compound  symmetry  system  theory  remark  result
fully Cl-covered Si(111) (one terminal Cl per top Si)  -  surface Si atom (bonded to 2 Cl, and to 2 F of the adsorbate; 2.4 Å above the adsorbate-free surface's top heavy atom) beside reacted ClF3 (split into Cl (on Si), 2 × F (on Si) and Cl2FSi (with Cl2Si from the slab, with no bond to the surface)), coverage = 0.87/nm2  r²SCAN on r²SCAN+rVV10 geometries  other products may be lower  initial-state Bader charge of Si (no core hole) 3.11 e; Bader charge of Si with the core hole (hole charge included) 3.00 e
OH-terminated m-HfO2(-111) (terminal OH: 2.3 nm⁻², bridging OH: 2.3 nm⁻²)  -  Si atom (in SiH3; bonded to 3 H, and to 2 O of the surface) of the adsorbed product of the step O-H* + SiH3(NSi2H6) → O-SiH3* + disilazane, coverage = 0.76/nm2  r²SCAN on r²SCAN+rVV10 geometries  the product may have lower forms  initial-state Bader charge of Si (no core hole) 2.91 e; Bader charge of Si with the core hole (hole charge included) 2.45 e; adsorbate's uptake of Bader electrons in response to core ionisation (overstates the charge transfer) 0.52
bare β-Si3N4(0001)  -  surface Si atom (bonded to 3 N, and to O of the adsorbate; 0.3 Å below the adsorbate-free surface's top heavy atom; Si-N 1.61 to 1.81 Å, Si-adsorbate O 1.78 Å) beside intact adsorbed CO2, coverage 0.67 per nm²  r²SCAN on r²SCAN+rVV10 geometries  the surface is metastable, as it has a lower form  initial-state Bader charge of Si (no core hole) 3.07 e; Bader charge of Si with the core hole (hole charge included) 3.01 e
bare (010) surface of NiSi (space group Pnma, b < a and b < c)  -  surface Si atom (bonded to 4 Ni and Si, and to Ru of the adsorbate; 0.2 Å above the adsorbate-free surface's top heavy atom; one of 2 alike) beside intact adsorbed RuCp2, coverage = 0.89/nm2  r²SCAN on r²SCAN+rVV10 geometries  the thin slab distorts; the surface is metastable, as it has a lower form; partly dissociated, with a bond stretched by over 18%  initial-state Bader charge of Si (no core hole) 0.40 e; Bader charge of Si with the core hole (hole charge included) -0.40 e; initial-state ΔBE(Si 2p3/2) range across like atoms (max − min) 0.07 eV
4H-SiC  P63mc  interstitial Au, 4H polytype, charge +1, on the Si site with 4 C at 1.89 to 1.90 Å, atom: Si with 4 C at 1.83 to 1.95 Å, 1 Au at 2.27 Å and 5 Si at 2.41 to 2.56 Å, part of the defect  r2SCAN  -  ground-state partial charge on silicon from Bader analysis 2.75 e
α-cristobalite SiO2(101) surface with 4.9 single silanol groups per nm²  -  Si atom (in C3H9ClSbSiTe; bonded to 3 C and Te) of the adsorbed product of the step O-SbCl2* + Te(SiMe3)2 → O-SbCl(Te(SiMe3))* + SiMe3Cl (earlier: SbCl3 binds at O-H and loses Cl as HCl), coverage = 0.61/nm2  r²SCAN on r²SCAN+rVV10 geometries  the product may have lower forms; less sure, as electrons probably drifted into a level that the hole pulls down  Bader charge of Si with the core hole (hole charge included) 1.36 e; adsorbate's uptake of Bader electrons in response to core ionisation (overstates the charge transfer) 0.09